cubic Cu (space group Fm-3m, #225), brittle cleavage along a (111) sheet of S solutes occupying Cu lattice sites, 9.04 S atoms/nm² (1 per 2 primitive surface cells), charge-neutral supercell, cleaved between atomic layers 2.06 Å apart by RPBE on rescaled r2SCAN geometries (remark: the same calculation in r2SCAN missed its lab check) → change in relaxed work of separation per S atom (bulk-to-surface segregation energy, negative if embrittling) -1.11 eV, change in relaxed work of separation ΔW_sep/W_sep,0 relative to the pure crystal -68.6 %